First-principles data

Task: estimate the HSE06 hybrid DFT result for orthorhombic cesium calcium tantalum oxide CsCa₂TaO₅ (Immm, orthorhombic) (remark: doubtful).
Answer: harmonic mean of the directional hole effective masses 1.728 mₑ

Q: What does DFT (PBEsol) give for trigonal ordered Rb₀.₅K₂.₅P (P3m1, trigonal) (+1.5% biaxial strain parallel to (0001), zero out-of-plane strain) (remark: without LO-TO splitting)?
A: The highest-frequency Γ mode without LO–TO splitting is 169 cm^-1.

Q: What does PBEsol on HSE06 bands + spin-orbit coupling give for InAlPAs (Pmm2) (-1.2% biaxial strain in the (010) plane)?
A: The one-third of the trace of the electron mobility tensor at 300 K is 417.1 cm² V⁻¹ s⁻¹, the mean mobility of electrons parallel to the strained plane at T = 300 K is 464.5 cm² V⁻¹ s⁻¹, the μe,⊥(300 K) along the strain-plane normal is 322.5 cm² V⁻¹ s⁻¹, the hole mobility μh at 300 K (averaged over directions) is 308.4 cm² V⁻¹ s⁻¹, the ⟨μh⟩ in the strained plane (300 K) is 433.3 cm² V⁻¹ s⁻¹ and the out-of-plane hole mobility at 300 K (normal to the strain plane) is 58.58 cm² V⁻¹ s⁻¹.

Task: estimate the r2SCAN meta-GGA result for cubic ordered Mg₀.₇₅Zn₀.₂₅Se (P-43m, cubic).
Answer: density ρ 3.714 g/cm^3, ⟨dNN⟩ 2.513 Å, lattice parameter a 5.878 Å and avg. NN distance at the Se site (4 neighbors) 2.546 Å